Computed values

[vdW-DF-cx] Al2Cu2S3Se in #5, lead atom occupying an aluminum lattice site, 1 out of 8 (remark: doubtful: it includes the strain energy of another functional's geometry): substitution energy = 2.8 eV
[SevenNet-l3i5 (machine-learned potential)] AlW2 (11-20) surface in #164, 8.9-Å-thick slab: surface energy = 2.7 J/m2
[DFT (PBEsol)] RbHg2InTe4 in I222, neutral Te-on-Hg antisite, 32-atom cell: mean outward shift of the defect site's first shell of neighbours = 0.154 Å, largest shift of a host atom = 0.282 Å
[SG4] AsCoNi (10-10) surface in #189, 15.6-Å-thick slab (remark: doubtful: it includes the strain energy of another functional's geometry): surface energy = 1.7 J/m2
[rev-vdW-DF2] In2GaAlSb4 in P-4m2, neutral In-on-Ga antisite, 32-atom cell, from the pure elements (remark: doubtful: it includes the strain energy of another functional's geometry): formation energy = 0.2 eV
[rev-vdW-DF2] ordered SnSe0.25Te0.75 (110) surface in #13, 11.1-Å-thick slab: computed band gap = 0.4 eV
[DFT (PBEsol)] Co2Ga3InY4 in #8 (remark: doubtful: the cell and its end members may not have kept one structure): energy of mixing from Y2CoGa2 and Y2CoIn2 in the C2/m structure = 18.90 meV/atom
[DFT (r2SCAN)] Ni2SiO4 in Fd-3m: computed band gap = 2.3 eV